DFT results

layer of atomic F on the ferromagnetic Ni(111) surface, 10.5 F atoms/nm² by BEEF-vdW on rescaled rev-vdW-DF2 geometries (remark: the same calculation in rev-vdW-DF2 missed its lab check on pure metals) → mean adsorption energy per F atom (F taken from gaseous HF minus ½ H2, negative if exothermic) -0.08 eV
layer of atomic F on the N-terminated ε-TaN(10-11) surface, 4.8 F atoms/nm² by rev-vdW-DF2 (remark: this method missed its lab check on pure metals) → mean adsorption energy per F atom (F taken from gaseous HF minus ½ H2, negative if exothermic) -2.26 eV